Computed values

MgCs₂Cl₄ (space group I4/mmm, No. 139) was studied in PET-MAD-S 1.6 (machine-learned potential), where its formation energy from the elements equals -2.3 eV/atom.
CrLaP₂O₈ (space group P3̄, No. 147) was studied in PBE0, where its calculated largest gap near EF equals 6.130 eV, its calculated highest occupied to lowest unoccupied eigenvalue gap equals 6.130 eV and its largest local spin magnetic moment μ_spin equals 2.584 Bohr magnetons.